Simulation summary

When the reaction RuCpEt(CO)2 → Ru(C5H5)Et(CO)* + CO* (RuCpEt(CO)2 = dicarbonyl(cyclopentadienyl)(ethyl)ruthenium) at a full inhibitor layer of butanethiol (bound by BuSH → C4H9S* + ½ H2; 5.7 per nm²), less one molecule per cell, on Ru (0001), bare (1.57 nm² cell) is calculated with r²SCAN+rVV10 (remark: the inhibitors move aside, over an unknown barrier), the Bader charge of the reacting C atom at the transition state is 0.74 e.